Calculated properties

monoclinic LiVO₂(OH)₂ [#15], (111̄) face by r2SCAN+rVV10 => surface energy 0.51 J/m^2
B8 BaO by GGA-PBEsol => bulk elastic modulus 76 GPa; vs measured: BaO (Fm-3m): bulk modulus 70.7 GPa (298 K, adiabatic)
rhombohedral Bi₇Se₁₁ [#166] by r2SCAN+rVV10 => crystal density 7.41 g/cm^3, atomization energy per atom 3.03 eV/atom, N(EF) 0.224 per eV per atom
KTcO3 [Pm-3m] by r²SCAN => largest local moment 0.70 Bohr magnetons, spontaneous magnetization 0.00 T, abs((N_↑ − N_↓)/(N_↑ + N_↓)) at EF 0.00 %, energy advantage of parallel spin alignment over the best alternative arrangement -33 meV per magnetic atom
K4ZnO3 [Cc], (001) surface by r²SCAN => surface energy 0.35 J/m^2
monoclinic Cs₃Ti₁₂Al₂Sb₆ [#12] by r2SCAN+rVV10 => ΔHf -0.44 eV/atom
B2 NiBe by r²SCAN (remark: the magnetic order is undecided) => largest local moment 0.08 Bohr magnetons, spontaneous magnetization 0.05 T, abs((N_↑ − N_↓)/(N_↑ + N_↓)) at EF 31 %, energy advantage of parallel spin alignment over the best alternative arrangement 1 meV per magnetic atom
cubic BAs [F-43m], (311) surface by r2SCAN+rVV10 (remark: may be polar) => surface energy 2.14 J/m^2
hexagonal TaW₄C₅ [#194], hydrogen interstitial by r²SCAN => binding energy Eb of one inserted H atom -0.74 eV, effective volume of one added hydrogen atom 2.1 Å3, change in total cell magnetisation on addition of one hydrogen atom 0.00 Bohr magnetons
monoclinic Na₁₅SrO(CN₂)₇(OH) [#8] by HSE => computed band-gap energy 4.53 eV
tetragonal CaCuGa₆ [#123] by r2SCAN+rVV10 => bulk elastic modulus 75 GPa
Zr21Si6C6N22 [P-3m1], dilute Cu solute by r²SCAN => solution energy of Cu 2.74 eV, copper solution energy E_sol at saturation 2.93 eV, misfit volume of Cu 10.2 Å3, ΔH_sol(saturation) − ΔH_sol(elemental reference) 0.19 eV
Ba2La2Bi2Sb [R-3m] by r2SCAN+rVV10 => crystal density 5.92 g/cm^3, decomposition energy (negative if stable) 134 meV per atom, atomization energy per atom 4.12 eV/atom
monoclinic Y₁₂O₁₂(CN₂)₄TeSe [#10] by r²SCAN => bulk elastic modulus 123 GPa
AgZn2InS4 [I-42m], (001) surface by r²SCAN => surface energy 0.63 J/m^2
monoclinic AcZrO₂N [#7] by a fit to the RPA's screening (on r2SCAN's bands) => inverse screening radius 1.43 Å⁻¹
monoclinic CuIr₁₅O₃₆ [#10] by r²SCAN => ΔHf -0.78 eV/atom
RbNb3Mo2O14 [Imm2] by HSE => computed band-gap energy 2.56 eV
monoclinic NiHf₇Ge₁₆O₄₈ [#3] by r²SCAN => magnetic moment per atom 0.00 μB per atom
rhombohedral BiScO₃ [#148] by r²SCAN => static relative permittivity 11.7
Ca7Cd4Sb4Te5 [P-3m1] by r2SCAN+rVV10 => ΔHf -1.24 eV/atom
Y2Te3 [R-3m] by r²SCAN => bulk elastic modulus 19 GPa
rhombohedral KLa₄SiTe₄ [#166] by r²SCAN => crystal density 5.31 g/cm^3, decomposition energy (negative if stable) 31 meV per atom, atomization energy per atom 4.66 eV/atom, N(EF) 0.26 per eV per atom
monoclinic Hf₅TiC₆ [#12], (131) face by RPBE (remark: on (131), N next to Hf, H to C and Hf) => RPBE activation energy for NH₃ dissociation from the gas phase 0.35 eV, RPBE activation energy for NH₃* dissociation 0.93 eV, NH₃ dissociation TS energy (RPBE) 0.35 eV